Computed values

Q: What does DFT-r2SCAN give for the (10-11) surface plane of CaIr2O6 (space group P-31m) (film 9.9 angstroms in thickness) (remark: doubtful)?
A: The average nearest-neighbor distance is 1.957 Å, the film thickness t from the outermost nuclear positions is 8.824 Å and the smallest interatomic separation is 1.785 Å.

Q: What does DFT-PBEsol give for Co substituting for Si (site 1 of 3) in Ta5Si3 (space group Fmmm) (1 in 12)?
A: The density of states within about 0.4 eV of the Fermi energy is 0.425 states/eV per atom.

Q: What does HSE06+D3 give for a two-dimensional crystal of AsS2 (space group C2) (3L)?
A: The electron affinity χ is 3.31 eV.

Task: estimate the DFT-HSE06 result for Si at the P position (site 2 of 2) in GaAl6P4As3 (space group Imm2) (substitution level 1/8) (remark: doubtful).
Answer: net magnetic moment of the simulation cell (spin only) 0.500 μ_B and maximum local spin moment 0.072 μ_B

Q: What does SG4 give for a neutral Sc-on-Zn antisite in ScPdZn4 (space group F-43m) (24-atom supercell, elemental reference states) (remark: doubtful: it includes the strain energy of another functional's geometry)?
A: The defect formation enthalpy ΔHf is 1.06 eV.

Q: What does vdW-DF3-opt2 give for the (110) surface plane of Hf2RuRh (space group P4/mmm) (film 6.8 angstroms in thickness)?
A: The E_vac − EF is 4.54 eV.

Q: What does DFT-PBEsol give for Sc at the Ti position (next to 2 Co, 4 Cu and 8 Ti) in Ti2CoCu (space group P4mm) (substitution level 1/16)?
A: The energy of substitution is 0.43 eV.

Task: estimate the DFT-r2SCAN result for the (010) surface plane of MnFe3Co (space group Imm2) (film 5.2 angstroms in thickness) (remark: doubtful: the result may owe much to the strain of another method's geometry).
Answer: maximum local spin moment 3.740 μ_B

Q: What does DFT-PBEsol give for the (0001) surface plane of La3Co3Sb (space group P6_3/m) (film 8.5 angstroms in thickness)?
A: The theoretical energy gap is 0.00 eV.

Q: What does MVS give for the (0001) surface plane of Ag6Al (space group R-3) (film 4.7 angstroms in thickness)?
A: The E_vac − EF is 4.31 eV.

Task: estimate the DD-r2SCANH result for MgC2 (space group P42/mnm).
Answer: theoretical largest gap near EF 4.795 eV and theoretical highest occupied to lowest unoccupied eigenvalue gap 4.795 eV

Task: estimate the DFT-HSE06 result for Cs2Fe4Sb3P (space group Amm2).
Answer: density of states within about 0.4 eV of the Fermi energy 0.381 states/eV per atom, spin polarization P close to the Fermi level 67.35 % and maximum local spin moment 2.697 μ_B

Q: What does DFT-HSE06 give for InGa4Sb5 (space group Imm2)?
A: The formation energy per atom is -0.24 eV per atom.

Task: estimate the DFT-r2SCAN result for a neutral Ga-site vacancy (8-fold site) in BaMg6Ga4 (space group P-6m2) (33-atom host supercell).
Answer: density of states within about 0.4 eV of the Fermi energy 0.312 states/eV per atom

Q: What does DFT-r2SCAN give for the (110) surface plane of V3Ni2 (space group I4/mmm) (film 3.5 angstroms in thickness)?
A: The E_vac − EF is 4.16 eV.

Q: What does DFT-PBEsol give for S at the O position (next to 1 Mg and 2 Ni) in Mg2Ni3O8 (space group C2/m) (substitution level 1/16)?
A: The energy of substitution is 1.40 eV.

Task: estimate the DFT-PBEsol result for Ba2HgP2 (space group Cmc21).
Answer: formation energy per atom -0.88 eV per atom

Task: estimate the DFT-r2SCAN result for Co at the Pd position in PdAl2 (space group Fm-3m) (substitution level 1/8) (remark: doubtful).
Answer: energy of substitution 1.21 eV

Task: estimate the DFT-HSE06 result for vanadium at the Zr position in HfZrO (space group P2_1/c) (substitution level 1/8).
Answer: density of states within about 0.4 eV of the Fermi energy 0.269 states/eV per atom

Q: What does r2SCAN+D3(BJ)-ATM give for a neutral Au vacancy in PdAu (space group C2/m) (36-atom cell, Pd-rich) (remark: doubtful: it includes the strain energy of another functional's geometry)?
A: The defect formation enthalpy ΔHf is 1.28 eV.

Q: What does PET-OMat-S (machine-learned potential) give for Sr5MgIn4 (space group P4/mmm) (remark: doubtful: it relaxed to a cell whose proportions differ from the given one's by over 8%)?
A: The bulk modulus B is 27 GPa.

Task: estimate the GAM result for FeNiPt (space group Cmcm).
Answer: magnetic moment per atom 1.42 μB/atom

Task: estimate the DFT-HSE06 result for a neutral Ir-site vacancy in SrIrGe3 (space group I4mm) (25-atom host supercell).
Answer: density of states within about 0.4 eV of the Fermi energy 0.309 states/eV per atom

Task: estimate the DFT-HSE06 result for a neutral P-site vacancy in CaCdPH (space group P6_3mc) (32-atom host supercell).
Answer: theoretical largest gap near EF 1.249 eV and theoretical highest occupied to lowest unoccupied eigenvalue gap 0.000 eV

Task: estimate the HSE06+D3(BJ) result for VSnPtSe6 (space group Cm).
Answer: theoretical energy gap 0.00 eV

Q: What does DFT-PBEsol give for a neutral Nb vacancy (site 1 of 5) in Nb5WCN5 (space group Cm) (36-atom cell, from the pure elements)?
A: The defect formation enthalpy ΔHf is 2.87 eV.

Q: What does SCAN give for a neutral Si-on-Sn antisite (next to 2 Ge and 2 Si) in Si5Ge3Sn2 (space group Cm) (30-atom supercell, elemental reference states) (remark: doubtful: it includes the strain energy of another functional's geometry)?
A: The defect formation enthalpy ΔHf is -0.19 eV.

Task: estimate the DFT-HSE06 result for Zr at the La position (4-fold site) in La5Ru2Sn (space group Fmmm) (substitution level 1/20) (remark: doubtful: it includes the strain energy of another functional's geometry).
Answer: energy of substitution 0.44 eV

Task: estimate the HSE12s result for Sn8Ge3Si5 (space group Pm).
Answer: density of states within about 0.4 eV of the Fermi energy 0.056 states/eV per atom

Task: estimate the TASK result for a neutral O vacancy (next to 4 Cd and 1 Sn) in Cd4HfSnO8 (space group P2/m) (28-atom cell).
Answer: theoretical largest gap near EF 1.369 eV and theoretical highest occupied to lowest unoccupied eigenvalue gap 1.369 eV

Task: estimate the DFT (LDA) result for a neutral Ga vacancy (site 2 of 4) in InGa4AsSb4 (space group Cm) (30-atom cell).
Answer: theoretical highest occupied to lowest unoccupied eigenvalue gap 0.000 eV

Q: What does optB88-vdW give for the (010) surface plane of W3Mo2 (space group Fmmm) (film 4.5 angstroms in thickness)?
A: The E_vac − EF is 4.71 eV.